Calculated properties

At the HSE06 hybrid DFT level, ilmenite-type ZnSnO3 (space group R-3) shows a p-type Fermi surface complexity factor calculated with the HSE06 hybrid functional of 6.7, a smallest principal hole effective mass (HSE06) of 2.43 m_e, a HSE06-calculated hole mass m_h along the highest-mass direction of 5.34 m_e, a smallest HSE06 direct gap between the top two valence bands near the band edge of 0.00 eV, an assured HSE06 complexity factor for holes of 6.7 and an assured DOS mass m_d* for holes from HSE06 of 11.11 m_e.
According to HSE06 hybrid DFT, monoclinic OsSbTe (space group P21/c) has a p-type Fermi surface complexity factor calculated with the HSE06 hybrid functional of 2.0, a smallest principal hole effective mass (HSE06) of 0.87 m_e, a HSE06-calculated hole mass m_h along the highest-mass direction of 1.60 m_e, a smallest HSE06 direct gap between the top two valence bands near the band edge of 0.10 eV, an assured HSE06 complexity factor for holes of 1.5 and an assured DOS mass m_d* for holes from HSE06 of 1.45 m_e.
At the HSE06 hybrid DFT level, rhombohedral CuGeAsS (space group R3m) shows a p-type Fermi surface complexity factor calculated with the HSE06 hybrid functional of 2.8, a smallest principal hole effective mass (HSE06) of 0.35 m_e, a HSE06-calculated hole mass m_h along the highest-mass direction of 1.16 m_e, a smallest HSE06 direct gap between the top two valence bands near the band edge of 0.01 eV, an assured HSE06 complexity factor for holes of 2.8 and an assured DOS mass m_d* for holes from HSE06 of 0.91 m_e.
According to HSE06 hybrid DFT, orthorhombic PbHfS3 (space group Pnma) has a p-type Fermi surface complexity factor calculated with the HSE06 hybrid functional of 1.8, a smallest principal hole effective mass (HSE06) of 0.66 m_e, a HSE06-calculated hole mass m_h along the highest-mass direction of 1.51 m_e, a smallest HSE06 direct gap between the top two valence bands near the band edge of 0.06 eV, an assured HSE06 complexity factor for holes of 1.8 and an assured DOS mass m_d* for holes from HSE06 of 1.25 m_e.
According to HSE06 hybrid DFT, beta-ZnP2 (space group P21/c) has a p-type Fermi surface complexity factor calculated with the HSE06 hybrid functional of 4.3, a smallest principal hole effective mass (HSE06) of 0.18 m_e, a HSE06-calculated hole mass m_h along the highest-mass direction of 7.40 m_e, a smallest HSE06 direct gap between the top two valence bands near the band edge of 0.00 eV, an assured HSE06 complexity factor for holes of 4.3 and an assured DOS mass m_d* for holes from HSE06 of 1.20 m_e.
According to HSE06 hybrid DFT, monoclinic Ag2CdGeS4 (space group Pc) has a p-type Fermi surface complexity factor calculated with the HSE06 hybrid functional of 1.6, a smallest principal hole effective mass (HSE06) of 1.13 m_e, a HSE06-calculated hole mass m_h along the highest-mass direction of 1.67 m_e, a smallest HSE06 direct gap between the top two valence bands near the band edge of 0.01 eV, an assured HSE06 complexity factor for holes of 1.6 and an assured DOS mass m_d* for holes from HSE06 of 1.93 m_e.
At the HSE06 hybrid DFT level, monoclinic Ag2HgGeTeS3 (space group Cm) shows a p-type Fermi surface complexity factor calculated with the HSE06 hybrid functional of 3.1, a smallest principal hole effective mass (HSE06) of 0.35 m_e, a HSE06-calculated hole mass m_h along the highest-mass direction of 3.97 m_e, a smallest HSE06 direct gap between the top two valence bands near the band edge of 0.39 eV, an assured HSE06 complexity factor for holes of 3.1 and an assured DOS mass m_d* for holes from HSE06 of 1.65 m_e.
At the HSE06 hybrid DFT level, DyCuOSe (space group P4/nmm) (remark: without spin-orbit coupling) shows a p-type Fermi surface complexity factor calculated with the HSE06 hybrid functional of 5.5, a smallest principal hole effective mass (HSE06) of 0.53 m_e, a HSE06-calculated hole mass m_h along the highest-mass direction of 2.20 m_e, a smallest HSE06 direct gap between the top two valence bands near the band edge of 0.00 eV, an assured HSE06 complexity factor for holes of 5.5 and an assured DOS mass m_d* for holes from HSE06 of 2.21 m_e.
At the HSE06 hybrid DFT level, Al4SbAs3 (space group P-43m) shows a p-type Fermi surface complexity factor calculated with the HSE06 hybrid functional of 2.0, a smallest principal hole effective mass (HSE06) of 0.49 m_e, a HSE06-calculated hole mass m_h along the highest-mass direction of 0.49 m_e, a smallest HSE06 direct gap between the top two valence bands near the band edge of 0.00 eV, an assured HSE06 complexity factor for holes of 2.0 and an assured DOS mass m_d* for holes from HSE06 of 0.78 m_e.
At the HSE06 hybrid DFT level, tetragonal SrCuSeF (space group P4/nmm) shows a p-type Fermi surface complexity factor calculated with the HSE06 hybrid functional of 2.3, a smallest principal hole effective mass (HSE06) of 0.64 m_e, a smallest HSE06 direct gap between the top two valence bands near the band edge of 0.13 eV, an assured HSE06 complexity factor for holes of 2.0 and an assured DOS mass m_d* for holes from HSE06 of 1.46 m_e.
At the HSE06 hybrid DFT level, monoclinic Cu2ZnGeTe2S2 (space group C2) shows a p-type Fermi surface complexity factor calculated with the HSE06 hybrid functional of 0.9, a smallest principal hole effective mass (HSE06) of 0.62 m_e, a HSE06-calculated hole mass m_h along the highest-mass direction of 0.80 m_e, a smallest HSE06 direct gap between the top two valence bands near the band edge of 0.04 eV, an assured HSE06 complexity factor for holes of 0.9 and an assured DOS mass m_d* for holes from HSE06 of 0.63 m_e.
At the HSE06 hybrid DFT level, HgInPSe (space group R3m) shows a p-type Fermi surface complexity factor calculated with the HSE06 hybrid functional of 1.0, a smallest principal hole effective mass (HSE06) of 0.31 m_e, a HSE06-calculated hole mass m_h along the highest-mass direction of 1.11 m_e, a smallest HSE06 direct gap between the top two valence bands near the band edge of 0.11 eV, an assured HSE06 complexity factor for holes of 1.0 and an assured DOS mass m_d* for holes from HSE06 of 0.40 m_e.
At the HSE06 hybrid DFT level, cubic ordered Ga0.875Al0.125As (space group F-43m) shows a p-type Fermi surface complexity factor calculated with the HSE06 hybrid functional of 2.0, a smallest principal hole effective mass (HSE06) of 0.40 m_e, a HSE06-calculated hole mass m_h along the highest-mass direction of 0.40 m_e, a smallest HSE06 direct gap between the top two valence bands near the band edge of 0.00 eV, an assured HSE06 complexity factor for holes of 2.0 and an assured DOS mass m_d* for holes from HSE06 of 0.63 m_e.
At the HSE06 hybrid DFT level, cubic BAs (space group F-43m) shows a p-type Fermi surface complexity factor calculated with the HSE06 hybrid functional of 2.1, a smallest principal hole effective mass (HSE06) of 0.33 m_e, a HSE06-calculated hole mass m_h along the highest-mass direction of 0.33 m_e, a smallest HSE06 direct gap between the top two valence bands near the band edge of 0.00 eV, an assured HSE06 complexity factor for holes of 2.1 and an assured DOS mass m_d* for holes from HSE06 of 0.55 m_e.
According to HSE06 hybrid DFT, tetragonal ordered CdSn0.5Si0.5P2 (space group I-4) has a p-type Fermi surface complexity factor calculated with the HSE06 hybrid functional of 1.7, a smallest principal hole effective mass (HSE06) of 0.49 m_e, a HSE06-calculated hole mass m_h along the highest-mass direction of 0.67 m_e, a smallest HSE06 direct gap between the top two valence bands near the band edge of 0.04 eV, an assured HSE06 complexity factor for holes of 1.7 and an assured DOS mass m_d* for holes from HSE06 of 0.84 m_e.
At the HSE06 hybrid DFT level, tetragonal BaBe2N2 (space group I4/mcm) shows a p-type Fermi surface complexity factor calculated with the HSE06 hybrid functional of 9.2, a smallest principal hole effective mass (HSE06) of 1.49 m_e, a HSE06-calculated hole mass m_h along the highest-mass direction of 31.78 m_e, a smallest HSE06 direct gap between the top two valence bands near the band edge of 0.04 eV, an assured HSE06 complexity factor for holes of 3.4 and an assured DOS mass m_d* for holes from HSE06 of 4.57 m_e.
According to HSE06 hybrid DFT, Cu2Al2TeS3 (space group C2) has a p-type Fermi surface complexity factor calculated with the HSE06 hybrid functional of 1.2, a smallest principal hole effective mass (HSE06) of 0.61 m_e, a HSE06-calculated hole mass m_h along the highest-mass direction of 1.73 m_e, a smallest HSE06 direct gap between the top two valence bands near the band edge of 0.05 eV, an assured HSE06 complexity factor for holes of 1.1 and an assured DOS mass m_d* for holes from HSE06 of 0.92 m_e.
At the HSE06 hybrid DFT level, trechmannite (AgAsS2) shows a p-type Fermi surface complexity factor calculated with the HSE06 hybrid functional of 4.6, a smallest principal hole effective mass (HSE06) of 1.84 m_e, a HSE06-calculated hole mass m_h along the highest-mass direction of 1.97 m_e, a smallest HSE06 direct gap between the top two valence bands near the band edge of 0.01 eV, an assured HSE06 complexity factor for holes of 4.6 and an assured DOS mass m_d* for holes from HSE06 of 5.35 m_e.
According to HSE06 hybrid DFT, hexagonal InGaO3 (space group P63/mmc) has a p-type Fermi surface complexity factor calculated with the HSE06 hybrid functional of 5.0, a smallest principal hole effective mass (HSE06) of 1.51 m_e, a HSE06-calculated hole mass m_h along the highest-mass direction of 3.97 m_e, a smallest HSE06 direct gap between the top two valence bands near the band edge of 0.02 eV, an assured HSE06 complexity factor for holes of 5.0 and an assured DOS mass m_d* for holes from HSE06 of 7.53 m_e.
According to HSE06 hybrid DFT, Cu2CdSnTe3Se (space group Cm) has a p-type Fermi surface complexity factor calculated with the HSE06 hybrid functional of 0.9, a smallest principal hole effective mass (HSE06) of 0.33 m_e, a HSE06-calculated hole mass m_h along the highest-mass direction of 0.86 m_e, a smallest HSE06 direct gap between the top two valence bands near the band edge of 0.04 eV, an assured HSE06 complexity factor for holes of 0.9 and an assured DOS mass m_d* for holes from HSE06 of 0.44 m_e.
At the HSE06 hybrid DFT level, Cu2In2Te3S (space group C2) shows a p-type Fermi surface complexity factor calculated with the HSE06 hybrid functional of 0.8, a smallest principal hole effective mass (HSE06) of 0.33 m_e, a HSE06-calculated hole mass m_h along the highest-mass direction of 0.86 m_e, a smallest HSE06 direct gap between the top two valence bands near the band edge of 0.07 eV, an assured HSE06 complexity factor for holes of 0.8 and an assured DOS mass m_d* for holes from HSE06 of 0.43 m_e.
According to HSE06 hybrid DFT, monoclinic ordered AgAlSe1.5S0.5 (space group C2) has a p-type Fermi surface complexity factor calculated with the HSE06 hybrid functional of 1.7, a smallest principal hole effective mass (HSE06) of 0.73 m_e, a HSE06-calculated hole mass m_h along the highest-mass direction of 2.15 m_e, a smallest HSE06 direct gap between the top two valence bands near the band edge of 0.18 eV, an assured HSE06 complexity factor for holes of 1.3 and an assured DOS mass m_d* for holes from HSE06 of 1.19 m_e.
At the HSE06 hybrid DFT level, orthorhombic TbMoB4 (space group Pbam) (remark: without spin-orbit coupling) shows a p-type Fermi surface complexity factor calculated with the HSE06 hybrid functional of 3.4, a smallest principal hole effective mass (HSE06) of 0.26 m_e, a HSE06-calculated hole mass m_h along the highest-mass direction of 1.78 m_e, a smallest HSE06 direct gap between the top two valence bands near the band edge of 0.00 eV, an assured HSE06 complexity factor for holes of 3.4 and an assured DOS mass m_d* for holes from HSE06 of 1.10 m_e.
According to HSE06 hybrid DFT, InGaN2 (space group Pmc21) has a p-type Fermi surface complexity factor calculated with the HSE06 hybrid functional of 1.5, a smallest principal hole effective mass (HSE06) of 0.42 m_e, a HSE06-calculated hole mass m_h along the highest-mass direction of 2.12 m_e, a smallest HSE06 direct gap between the top two valence bands near the band edge of 0.05 eV, an assured HSE06 complexity factor for holes of 1.5 and an assured DOS mass m_d* for holes from HSE06 of 1.17 m_e.